Calculated properties

DFT-PBEsol gives CSi2N4 (P2_1/m, No. 11) (uniaxial strain ∥ [010]: +2%) a computed band gap of 1.66 eV. GW (G0W0@PBE) gives thortveitite-type Cd2V2O7 a computed band gap of 4.32 eV.